Crystal; Space group; Case; Method; Surface energy [J/m2]
(11-20) ThAg2 surface; P6/mmm; 7.2 Å thin film; DFT-PBEsol; 1.5
(11-20) HfWVC3 surface; P3m1; 6.3 Å thin film; DFT-PBE; 2.8